First-principles data

compound	space group	system	theory	remark	result
tetragonal MnMoTa2	No. 123	vanadium-on-tantalum substitution, sublattice concentration 1/16	r²SCAN	-	substitution energy E_sub 0.4 eV
orthorhombic AsB2Nb5	No. 69	neutral boron self-interstitial, 32 atoms/cell	BEEF-vdW	-	electronic density of states near the Fermi level (within about 0.4 eV) 0.363 states/eV per atom
HfGeO4	I41/a	(101) surface, 8.8 Å film	vdW-DF3-opt1	doubtful: it includes the strain energy of another functional's geometry	surface formation energy 1.9 J/m^2
orthorhombic MgO3Zn2(1 1 0)	No. 20	thickness t = 12.9 Å	HSE	-	surface formation energy 1.9 J/m^2